First-principles data

compound & space group & system & theory & remark & result \\
\hline
(010)-oriented FeMnGe surface & Pmmn & 9.4 Å thick layer & HSE12s & - & net spin moment 2.39 Bohr magnetons per atom \\
(11-20)-oriented BeLiAs surface & P6$_{3}$mc & 3.8 Å thick layer & MACE-MPA-0 (machine-learned potential) & - & specific surface energy 0.74 J/m2 \\
In3GaSe2S2 & Pm & sheet, 1 layer & rev-vdW-DF2 & - & formation energy per atom -0.50 eV/atom \\
RuCuLiBr$_{6}$ & R3 & - & HSE & doubtful: it includes the strain energy of another functional's geometry & alloy formation enthalpy from the R-3 parent compounds Li$_{2}$RuBr$_{6}$ and Cu$_{2}$RuBr$_{6}$ -6.985 meV/atom \\